Computed values

AsBiORa4 (No. 129) by r²SCAN → density 7.32 g/cm³, energy above competing phases -3 meV/atom, cohesive energy 3.54 eV/atom
niobium oxytribromide (No. 113) by r2SCAN+rVV10 → density 4.45 g/cm³, energy above competing phases -14 meV/atom, cohesive energy 4.38 eV/atom
LiNi2FeO4 (Pmm2) by r2SCAN+U → density 5.65 g/cm³, energy above competing phases 35 meV/atom
F5Fe2KO (No. 71) by r2SCAN+U → density 3.56 g/cm³, energy above competing phases 51 meV/atom